Calculated properties

PBE+D3(BJ) gives monoclinic SnWS4 (#8) a mean distance from the Sn site to its 6 nearest neighbours of 2.669 Å.
DFT-PBEsol gives monoclinic ordered SnS0.4Se0.6 (#12) a mean distance from the Sn site to its 6 nearest neighbours of 2.935 Å.